First-principles data

r²SCAN gives a Cu(Mg) center in tetragonal HgCd2MgS4 (space group I-42m) (1 in 4) a substitution energy of 3.32 eV. PET-OMat-S (machine-learned potential) predicts that Si substituting for Ga (next to 3 As and 1 P) in Ga3Al3PAs5 (space group Pmm2) (1 in 6) has a substitution energy of 1.02 eV. GGA-PBEsol gives the (11-20) trigonal BiNiTe surface (space group P3m1) (8.0 Å film) (remark: doubtful) a density of states within about 0.2 eV of the Fermi level of 0.448 states/eV per atom. rev-vdW-DF2 predicts that monoclinic Sn3S2Se4 (space group C2/m) has a volume of 25.3 Å³ per atom. PET-OMAD-S (machine-learned potential) gives SrCa2Zn2Ga2 (space group R-3m) (remark: without LO-TO splitting) a highest zone-center phonon of 194 cm⁻¹. r²SCAN gives a neutral N(i) center in tetragonal Ag2Mg4Ca (space group P42/mnm) (28-atom cell) a largest shift of a host atom of 0.378 Å. PET-OMAD-S (machine-learned potential) gives the (001) tetragonal WNb surface (space group P4/nmm) (19.4 Å film) a surface energy of 2.82 J/m². mBEEF gives a neutral V vacancy in K2VBr6 (space group Fm-3m) (36-atom cell, from the pure elements) (remark: doubtful: it includes the strain energy of another functional's geometry) a formation energy of 7.01 eV.